Computed values

Formula, Space group, Functional, Remark, Magnetization M [μB per atom]
orthorhombic PrBO3, "Pna21, no. 33", PBE, 4f moments left out, 0.0
rhombohedral Ba2TaSbO6, "R3, no. 146", r2SCANh, -, 0.0
LuTiSi, P4/nmm, r²SCAN, -, 0.2
tetragonal La2PdPtBi2, "I-42d, no. 122", r2SCANh, -, 0.0
tetragonal MgMnSi, "P4/nmm, no. 129", r2SCAN+rVV10, -, 0.0
orthorhombic Co3O4, "Fdd2, no. 43", r2SCAN+U, the magnetic order is undecided, 0.0
triclinic Ge4Te2SeS, "P1, no. 1", PBE, -, 0.0
tetragonal Hf2NbCo4RhB2, "P4/mbm, no. 127", r²SCAN, -, 0.4
orthorhombic LuZrTaO6, "Pmn21, no. 31", r²SCAN, -, 0.0
Ba(OH)2·H2O, Pmc21, PBE, -, 0.0
monoclinic CaMn(SeO3)2, "Pc, no. 7", r2SCAN+U, -, 0.0
trigonal MgBeO2, "P3121, no. 152", r²SCAN, -, 0.0
Ac2AuAl, Fm-3m, r²SCAN, -, 0.0
monoclinic La2O2NF, "C2/m, no. 12", r²SCAN, -, 0.0
OsC2O2I3, Cm, r2SCAN+rVV10, -, 0.0
tetragonal NaCoP, "P4/nmm, no. 129", r²SCAN, -, 0.2
orthorhombic LiNiSi2, "Cmcm, no. 63", PBE, -, 0.0
rhombohedral Li2AgB2, "R-3m, no. 166", r²SCAN, -, 0.0
Lu3BO6, P21/c, r²SCAN, -, 0.0
cubic IrSn, "P213, no. 198", PBE, -, 0.0
ReP2, Pnnm, PBE, -, 0.0
CsLa2Cl5, I4/mcm, r²SCAN, -, 0.0
triclinic (H2POF)(PF3), "P-1, no. 2", r2SCAN+rVV10, -, 0.0
triclinic La3Cr2Ta2O12, "P1, no. 1", PBE, -, 0.3
La2I5Br, Pm, r2SCAN+rVV10, -, 0.0
monoclinic Ni4MnO5, "C2/c, no. 15", r2SCAN+U, -, 0.0
tetragonal Y2ZnGe2, "P4/mbm, no. 127", PBEsol, -, 0.0
tetragonal Nb3SnH, "P42/mmc, no. 131", r²SCAN, -, 0.0
monoclinic Sc2Ni2SnTe, "C2, no. 5", PBE, -, 0.0
Bi2MnFeO6, P1, r2SCAN+U, -, 0.1
tetragonal LiAuO2, "I4122, no. 98", PBE, -, 0.0
La2MnVO6, C2/m, r2SCAN+U, the magnetic order is undecided, 0.0